Calculated properties

Task: estimate the Boltzmann equation in r²SCAN result for Be2Ge3O8 [P21/c] (temperature: 300).
Answer: Tr(κ_L)/3 (r2SCAN, T = 300 K) 13.1 W/mK, κ_lat along the lowest-conductivity axis (T = 300 K, BTE, r²SCAN) 10.87 W/mK, lattice thermal conductivity anisotropy ratio κ_max/κ_min at room temperature (BTE, r2SCAN) 1.43, r2SCAN BTE mode-averaged phonon linewidth normalized by frequency at room temperature 1.30 % and coherence fraction κ_C/(κ_P + κ_C) at room temperature from r2SCAN BTE calculations 4.00 %

Q: What does Boltzmann equation in r²SCAN give for Al4C7Si4 [R-3m] (temperature: 300)?
A: The Tr(κ_L)/3 (r2SCAN, T = 300 K) is 70.89 W/mK, the κ_lat along the lowest-conductivity axis (T = 300 K, BTE, r²SCAN) is 45.03 W/mK, the lattice thermal conductivity anisotropy ratio κ_max/κ_min at room temperature (BTE, r2SCAN) is 1.86, the r2SCAN BTE mode-averaged phonon linewidth normalized by frequency at room temperature is 0.55 % and the coherence fraction κ_C/(κ_P + κ_C) at room temperature from r2SCAN BTE calculations is 0.57 %.

Task: estimate the Boltzmann equation in r²SCAN result for PdIBr [P41212] (temperature: 300).
Answer: Tr(κ_L)/3 (r2SCAN, T = 300 K) 0.58 W/mK, κ_lat along the lowest-conductivity axis (T = 300 K, BTE, r²SCAN) 0.56 W/mK, lattice thermal conductivity anisotropy ratio κ_max/κ_min at room temperature (BTE, r2SCAN) 1.08, r2SCAN BTE mode-averaged phonon linewidth normalized by frequency at room temperature 1.85 % and coherence fraction κ_C/(κ_P + κ_C) at room temperature from r2SCAN BTE calculations 12.27 %

Q: What does Boltzmann equation in r²SCAN give for AlGaN2 [P3m1] (temperature: 300)?
A: The Tr(κ_L)/3 (r2SCAN, T = 300 K) is 188.9 W/mK, the κ_lat along the lowest-conductivity axis (T = 300 K, BTE, r²SCAN) is 135.87 W/mK, the lattice thermal conductivity anisotropy ratio κ_max/κ_min at room temperature (BTE, r2SCAN) is 1.59, the r2SCAN BTE mode-averaged phonon linewidth normalized by frequency at room temperature is 0.31 % and the coherence fraction κ_C/(κ_P + κ_C) at room temperature from r2SCAN BTE calculations is 0.03 %.

Q: What does Boltzmann equation in r²SCAN give for IrO6Sn2 [P42/mnm] (temperature: 300) (remark: without scattering by spins)?
A: The Tr(κ_L)/3 (r2SCAN, T = 300 K) is 34.4 W/mK, the κ_lat along the lowest-conductivity axis (T = 300 K, BTE, r²SCAN) is 30.34 W/mK and the lattice thermal conductivity anisotropy ratio κ_max/κ_min at room temperature (BTE, r2SCAN) is 1.40.

Q: What does Boltzmann equation in r²SCAN give for AlOF [P-6m2] (temperature: 300)?
A: The Tr(κ_L)/3 (r2SCAN, T = 300 K) is 55.5 W/mK, the κ_lat along the lowest-conductivity axis (T = 300 K, BTE, r²SCAN) is 45.81 W/mK, the lattice thermal conductivity anisotropy ratio κ_max/κ_min at room temperature (BTE, r2SCAN) is 1.63, the r2SCAN BTE mode-averaged phonon linewidth normalized by frequency at room temperature is 0.96 % and the coherence fraction κ_C/(κ_P + κ_C) at room temperature from r2SCAN BTE calculations is 0.35 %.

Task: estimate the Boltzmann equation in r²SCAN result for AsPRu [Pmn21] (temperature: 300).
Answer: Tr(κ_L)/3 (r2SCAN, T = 300 K) 32.5 W/mK, κ_lat along the lowest-conductivity axis (T = 300 K, BTE, r²SCAN) 30.84 W/mK, lattice thermal conductivity anisotropy ratio κ_max/κ_min at room temperature (BTE, r2SCAN) 1.09, r2SCAN BTE mode-averaged phonon linewidth normalized by frequency at room temperature 0.40 % and coherence fraction κ_C/(κ_P + κ_C) at room temperature from r2SCAN BTE calculations 0.00 %

Task: estimate the Boltzmann equation in r²SCAN result for Li2N4SiW [I-4] (temperature: 300).
Answer: Tr(κ_L)/3 (r2SCAN, T = 300 K) 15.2 W/mK, κ_lat along the lowest-conductivity axis (T = 300 K, BTE, r²SCAN) 13.00 W/mK, lattice thermal conductivity anisotropy ratio κ_max/κ_min at room temperature (BTE, r2SCAN) 1.52, r2SCAN BTE mode-averaged phonon linewidth normalized by frequency at room temperature 1.01 % and coherence fraction κ_C/(κ_P + κ_C) at room temperature from r2SCAN BTE calculations 1.13 %

Task: estimate the Boltzmann equation in r²SCAN result for MoNa4O5 [P21/c] (temperature: 300).
Answer: Tr(κ_L)/3 (r2SCAN, T = 300 K) 2.16 W/mK, κ_lat along the lowest-conductivity axis (T = 300 K, BTE, r²SCAN) 1.70 W/mK, lattice thermal conductivity anisotropy ratio κ_max/κ_min at room temperature (BTE, r2SCAN) 1.42, mean fractional phonon linewidth ⟨Γ/ω⟩ at room temperature from r²SCAN 3.8 % and coherence fraction κ_C/(κ_P + κ_C) at room temperature from r2SCAN BTE calculations 24.94 %

Q: What does Boltzmann equation in r²SCAN give for CeO8Pd6 [Fm-3m] (temperature: 300)?
A: The Tr(κ_L)/3 (r2SCAN, T = 300 K) is 34.2 W/mK, the κ_lat along the lowest-conductivity axis (T = 300 K, BTE, r²SCAN) is 34.15 W/mK, the lattice thermal conductivity anisotropy ratio κ_max/κ_min at room temperature (BTE, r2SCAN) is 1.00, the r2SCAN BTE mode-averaged phonon linewidth normalized by frequency at room temperature is 0.27 % and the coherence fraction κ_C/(κ_P + κ_C) at room temperature from r2SCAN BTE calculations is 0.82 %.

Task: estimate the Boltzmann equation in r²SCAN result for IrLaRu3Sn6Te6 [R-3] (temperature: 300).
Answer: Tr(κ_L)/3 (r2SCAN, T = 300 K) 0.64 W/mK, κ_lat along the lowest-conductivity axis (T = 300 K, BTE, r²SCAN) 0.62 W/mK, lattice thermal conductivity anisotropy ratio κ_max/κ_min at room temperature (BTE, r2SCAN) 1.08, r2SCAN BTE mode-averaged phonon linewidth normalized by frequency at room temperature 3.91 % and coherence fraction κ_C/(κ_P + κ_C) at room temperature from r2SCAN BTE calculations 43.38 %

Task: estimate the Boltzmann equation in r²SCAN result for Cu2S4SbTl [P3121] (temperature: 300).
Answer: Tr(κ_L)/3 (r2SCAN, T = 300 K) 0.74 W/mK, κ_lat along the lowest-conductivity axis (T = 300 K, BTE, r²SCAN) 0.72 W/mK, lattice thermal conductivity anisotropy ratio κ_max/κ_min at room temperature (BTE, r2SCAN) 1.05, r2SCAN BTE mode-averaged phonon linewidth normalized by frequency at room temperature 7.19 % and coherence fraction κ_C/(κ_P + κ_C) at room temperature from r2SCAN BTE calculations 23.04 %

Task: estimate the Boltzmann equation in r²SCAN result for Be6Al6C3Se5S4 [P-4m2] (temperature: 300).
Answer: Tr(κ_L)/3 (r2SCAN, T = 300 K) 45.7 W/mK, κ_lat along the lowest-conductivity axis (T = 300 K, BTE, r²SCAN) 19.43 W/mK, lattice thermal conductivity anisotropy ratio κ_max/κ_min at room temperature (BTE, r2SCAN) 3.03, r2SCAN BTE mode-averaged phonon linewidth normalized by frequency at room temperature 0.28 % and coherence fraction κ_C/(κ_P + κ_C) at room temperature from r2SCAN BTE calculations 0.46 %

Task: estimate the Boltzmann equation in r²SCAN result for AlK5O4 [Pbca] (temperature: 300).
Answer: Tr(κ_L)/3 (r2SCAN, T = 300 K) 0.88 W/mK, κ_lat along the lowest-conductivity axis (T = 300 K, BTE, r²SCAN) 0.83 W/mK, lattice thermal conductivity anisotropy ratio κ_max/κ_min at room temperature (BTE, r2SCAN) 1.12, r2SCAN BTE mode-averaged phonon linewidth normalized by frequency at room temperature 4.66 % and coherence fraction κ_C/(κ_P + κ_C) at room temperature from r2SCAN BTE calculations 51.13 %

Q: What does Boltzmann equation in r²SCAN give for A-site-ordered spinel Cr4CuInS8 (temperature: 300) (remark: without scattering by spins)?
A: The Tr(κ_L)/3 (r2SCAN, T = 300 K) is 12.5 W/mK, the κ_lat along the lowest-conductivity axis (T = 300 K, BTE, r²SCAN) is 12.47 W/mK and the lattice thermal conductivity anisotropy ratio κ_max/κ_min at room temperature (BTE, r2SCAN) is 1.00.

Q: What does Boltzmann equation in r²SCAN give for lead metatantalate [Pnma] (temperature: 300)?
A: The Tr(κ_L)/3 (r2SCAN, T = 300 K) is 2.75 W/mK, the κ_lat along the lowest-conductivity axis (T = 300 K, BTE, r²SCAN) is 1.69 W/mK, the lattice thermal conductivity anisotropy ratio κ_max/κ_min at room temperature (BTE, r2SCAN) is 2.71, the mean fractional phonon linewidth ⟨Γ/ω⟩ at room temperature from r²SCAN is 3.2 % and the coherence fraction κ_C/(κ_P + κ_C) at room temperature from r2SCAN BTE calculations is 24.10 %.